Simulation summary

We ran PET-OMAD-S (machine-learned potential) on Cd3BeSeTe3 (space group R3m) and found that its lowest optical phonon frequency at Γ (imaginary shown as negative) is 24.09 cm^-1.
We ran r2SCAN+D3(BJ) on Sr2TeI2 (space group P-3m1) ((0001) plane strained biaxially by +1%) (remark: without LO-TO splitting) and found that its top zone-centre optical mode is 150 cm^-1.
When In4As3Bi (space group P-43m) is calculated with r2SCAN0 (remark: doubtful: the cell isn't fully relaxed), the computed minimum direct band gap is 0.553 eV.
We ran RPA@r2SCAN on Li2BaO2 (space group P-3m1) and found that its heat of formation is -2.21 eV/atom.